DFT results

cubic In2O3, In vacancy neighboring a Mo-on-In substitution, 6-fold O-coordinated In site (mean distance 2.19 Å) and 6-fold O-coordinated In site (mean distance 2.19 Å), total magnetic moment 0 μB for q = +2 and 1 μB for q = +1, metastable configuration for q = +1
functional: DFT-HSE06
remark: one charge is never the lowest (negative U); from an extrapolated curve; such values missed their lab check
relaxation energy in charge state +1, from the equilibrium geometry of charge state +2: 1.11 eV
Huang–Rhys factor on the q = +1 potential energy surface, starting from the q = +2 structure: 30

AlN, Re-on-Al substitution, overall spin moment 0 μB when the defect charge is 0, 1 μB when it is -1, metastable arrangement when it is -1
functional: DFT-HSE06
remark: such values missed their lab check
relaxation energy in charge state 0, from the equilibrium geometry of charge state -1: 0.77 eV
Huang–Rhys factor on the q = 0 potential energy surface, starting from the q = -1 structure: 14
effective phonon energy ħΩ in charge state 0, along the 0/-1 configuration coordinate: 46 meV
relaxation energy in charge state -1, from the equilibrium geometry of charge state 0: 0.69 eV
Huang–Rhys factor on the q = -1 potential energy surface, starting from the q = 0 structure: 14
effective phonon energy ħΩ in charge state -1, along the 0/-1 configuration coordinate: 41 meV